Calculations on LaAu (space group No. 62) with r2SCAN yield a density of 10.12 g/cc, an energy relative to competing phases of -73 meV per atom, a cohesion energy of 4.56 eV per atom and a Fermi-level density of states of 0.69 per eV per atom. Calculations on GaAlCl4 (space group Pnna) with HSE06 yield a theoretical smallest direct gap of 5.41 eV and a theoretical band gap including spin-orbit coupling of 5.25 eV. With HSE06, we obtain for Nd2O2(O2) (space group No. 12) a heat of formation of -2.92 eV per atom. With r2SCAN, we obtain for La3B6C2N (space group No. 12) a density of 5.63 g/cc, an energy relative to competing phases of 63 meV per atom, a cohesion energy of 6.42 eV per atom and a Fermi-level density of states of 0.23 per eV per atom. Calculations on a (110)-oriented surface of Bi17In6SbO36 (space group No. 1) with r2SCAN yield a surface energy per unit area of 0.33 J m⁻². Calculations on the (010) surface of YPd2In2 (space group P21/m) with r2SCAN yield a workfunction of 3.99 eV. Calculations on a (001)-oriented surface of LiBeAs (space group No. 129) with r²SCAN+rVV10 yield a surface energy per unit area of 0.49 J m⁻². With r²SCAN+rVV10, we obtain for a (001)-oriented surface of PtCr2O8 (space group No. 12) (spin-restricted) a surface energy per unit area of 0.17 J m⁻².